Calculated properties

formula & symmetry & functional & average net Bader charge per C atom [e] & average net Bader charge per H atom [e] & average net Bader charge per O atom [e] & average net Bader charge per N atom [e] \\
\hline
C$_8$H$_{15}$N$_5$O$_8$ & P$\bar{1}$ & r²SCAN+rVV10 & 1.31 & 0.40 & -1.25 & -1.29 \\